Computed values

According to DFT-r2SCAN, Cu2Ti3P6TeO24 (R3, No. 146) has a mean Bader basin volume (Cu) of 13.9 Å³, a mean Bader basin volume (Ti) of 6.8 Å³, a mean Bader basin volume (P) of 2.8 Å³, a mean Bader basin volume (Te) of 13.2 Å³ and a mean Bader basin volume (O) of 15.5 Å³.

According to DFT-r2SCAN, Ti2SnS4 (C2/m) has a bulk modulus of 55 GPa.

According to r2SCAN shifted to the HSE06 gap, Sm3RuO7 (Amm2, No. 38) has a refractive index at 589 nm (along a) of 2.43, a refractive index at 589 nm (along b) of 2.43 and a refractive index at 589 nm (along c) of 2.40.

At the r2SCAN+rVV10 level, FrCeCuTe3 (Cmcm, No. 63) shows a field gradient Vzz (Fr) of 11.6 ×10²¹ V/m², a field gradient's asymmetry (Fr) of 0.76, a field gradient Vzz (Cu) of -0.32 ×10²¹ V/m², a field gradient's asymmetry (Cu) of 0.33, a quadrupole coupling size (Cu) of 1.71 MHz and a highest NQR line (Cu) of 0.869 MHz.

According to DFT-r2SCAN, La2Cu3AuAs4 (P-4m2, No. 115) has a plasma frequency of 3.83 eV, a rms Fermi velocity of 8.16 ×10⁵ m/s, a resistivity times mean free path of 29.9 ×10⁻¹⁶ Ω m², a lowest plasma frequency of 1.05 eV, a highest plasma frequency of 4.64 eV and a resistivity times mean free path along best axis of 20.9 ×10⁻¹⁶ Ω m².

According to DFT-r2SCAN, V6NiPt (Pm-3) has a quadrupole coupling size (Ni) of 1.07 MHz and a highest NQR line (Ni) of 0.578 MHz.

At the r2SCAN+rVV10 level, ordered AuTe0.5Se0.5 (Cm, No. 8) shows an absorption of a small sphere in water (400 to 700 nm) of 16 μm²/μm³ and an absorption of a small sphere in water (700 to 1350 nm) of 2.5 μm²/μm³.

At the DFT-r2SCAN level, Sr2Cu3GaGe4 (P-4m2, No. 115) shows a mean Bader basin volume (Sr) of 17.9 Å³, a mean Bader basin volume (Cu) of 16.1 Å³, a mean Bader basin volume (Ga) of 17.5 Å³ and a mean Bader basin volume (Ge) of 21.8 Å³.

According to DFT-r2SCAN, La2YMg5 (I4/mmm) has an interband ε2 (3 eV) of 8.4 and an interband ε2 (5 eV) of 4.4.

At the DFT-r2SCAN level, Ir2Cu (P-3m1) shows a nearest neighbours (Ir–Cu) of 2.64 Å.

According to DFT-r2SCAN, Mg2Ni5CuB2 (P4/mbm, No. 127) has an elastic constant (C11) of 207 GPa, an elastic constant (C12) of 141 GPa, an elastic constant (C13) of 139 GPa, an elastic constant (C33) of 262 GPa, an elastic constant (C44) of 119 GPa and an elastic constant (C66) of 72.9 GPa.

According to r2SCAN shifted to the HSE06 gap, Cs3MgH5 (I4/mcm, No. 140) has an onset of direct absorption at 1 per μm of 3.74 eV, a computed onset above band gap of 0.20 eV, an onset of direct absorption at 10 per μm of 5.00 eV, a direct absorption at 589 nm of 0.00 per μm and an efficiency of an ideal solar cell 0.5 μm thick by direct absorption of 0.5 %.

At the DFT-r2SCAN level, HfCoBN (P4/nmm, No. 129) shows a mean Bader basin volume (Hf) of 11.1 Å³, a mean Bader basin volume (Co) of 10.2 Å³, a mean Bader basin volume (B) of 6.1 Å³ and a mean Bader basin volume (N) of 12.1 Å³.

In the lab, Mn (I-43m) shows a bulk modulus of 118 GPa (293 K). According to DFT-r2SCAN, manganese (Cmcm, No. 63) has a log moment slope with log volume of 0.61 and a hydrostatic bulk modulus of 71.8 GPa.

According to DFT-r2SCAN, V9Mn2 (C2/m, No. 12) has an elastic constant (C44) of 69.2 GPa, an elastic constant (C55) of 90.1 GPa, an elastic constant (C66) of 61.1 GPa, an elastic constant (C15) of 7.1 GPa, an elastic constant (C25) of -30.6 GPa and an elastic constant (C35) of 10.4 GPa.

At the r2SCAN+rVV10 level, C14H10CuI2O5 (P-1, No. 2) shows a field gradient Vzz (Cu) of -16.0 ×10²¹ V/m², a field gradient's asymmetry (Cu) of 0.02, a quadrupole coupling size (Cu) of 85.2 MHz and a highest NQR line (Cu) of 42.6 MHz.

At the DFT-r2SCAN level, Sr3ZnAl3 (C2/m) shows an electrons per atom (filled shells, Zn 3d) of 10, a band centre from the Fermi level (filled shells, Zn 3d) of -7.30 eV, an electrons per atom (filled shells, Al 3p) of 3.0 and a band centre from the Fermi level (filled shells, Al 3p) of -1.59 eV.

At the DFT-r2SCAN level, YWGe3 (P63/mmc) shows a mean interband ε2 from 800 to 2500 nm of 32.

According to r2SCAN+rVV10, Ba2Pt3AuBi4 (P-4m2, No. 115) has an interband ε2 (0.5 eV) of 56, an interband ε2 (0.75 eV) of 38, an interband ε2 (1 eV) of 23, an interband ε2 (1.25 eV) of 23, an interband ε2 (1.5 eV) of 20 and an interband ε2 (2 eV) of 14.

At the DFT-HSE06 level, V(BF4)2 (C2/c, No. 15) shows a computed least direct gap of 5.28 eV.

At the DFT-r2SCAN level, BaRhPtIn2 (P4/nmm) shows a wavelength (dip in reflectance) of 720 nm and a reflectance (dip in reflectance) of 61 %.

At the DFT-r2SCAN level, NbNiRuZn (I-4m2, No. 119) shows a reflectance (450 nm) of 57 %, a reflectance (550 nm) of 60 %, a reflectance (633 nm) of 59 % and a reflectance (650 nm) of 59 %.

At the r2SCAN+U level, Sr2Cr2O7 (C2/m, No. 12) shows a largest spin moment within a sphere of 0.79 μB.

According to DFT-r2SCAN, BaMnCuAs2 (I-4m2, No. 119) has a computed whole band gap of the insulating spin of 0.81 eV.